Computed values

a bilayer of HfSSe (S-Hf-Se from the bottom) on HfSSe (Se-Hf-S from the bottom) midway between AcB CbA and AcB AcB stacking (stacking listed bottom to top, anions in uppercase) was studied in r2SCAN+rVV10 (remark: not checked against measurements), where its energy relative to AcB CbA stacking equals 3.09 meV per unit cell and its interlayer spacing between the facing atomic planes equals 3.173 Å.